Formula, Method, Remark, Resistance–area product (RA) [fΩ m²], Mean reflection coefficient for electrons [%], Landauer–Büttiker conductance per unit area [×10¹⁵ S/m²]
Σ73 (981)[-111] symmetric tilt grain boundary in bcc W, r2SCAN + Landauer transport, this method missed its lab check, 0.853, 40.8, 0.4783
symmetrical Σ = 9 [11̄0] (221) tilt boundary in f.c.c. Ag, r2SCAN + Landauer transport, this method missed its lab check, 0.249, 18.0, 0.7234